Be4TeO7 (F-43m, no. 216) by DFT (r2SCAN) → bulk modulus 201 GPa